First-principles data

crystal; symmetry; functional; calculated E_g [eV]
tetragonal AlVPd2 intermetallic; P4/mmm, no. 123; HSE06; 0.00